Calculations on the (001) surface of diindium trioxide (C2/m, monoclinic) (19.8-Å-thick slab) with DFT (PBEsol) yield a surface energy of 0.88 J/m2. Calculations on the (11-20) surface of CGeSi2 (P3m1, trigonal) (8.6-Å-thick slab) with PET-OMAD-S (machine-learned potential) yield a surface energy of 0.50 J/m2.